| Formula | Space group | Functional | Result |
|---|---|---|---|
| cesium platinum selenide Cs2Pt3Se4 | Fmmm, No. 69 | hybrid DFT (HSE06) | largest normal-mode wavenumber at the simulation cell's Brillouin-zone center 240.8 1/cm |
| Hg4Te3S | P-43m, No. 215 | DFT (r2SCAN) | largest normal-mode wavenumber at the simulation cell's Brillouin-zone center 210.2 1/cm; formation energy referenced to the F-43m phases of HgTe and HgS 22.89 meV/atom |
| barium zirconium tin oxide Ba2ZrSnO6 | Fm-3m, No. 225 | PET-MAD-S 1.6 (machine-learned potential) | largest normal-mode wavenumber at the simulation cell's Brillouin-zone center 774.3 1/cm |
| KTlInTaSe4 | I222, No. 23 | PET-OMAD-S (machine-learned potential) | largest normal-mode wavenumber at the simulation cell's Brillouin-zone center 274.9 1/cm |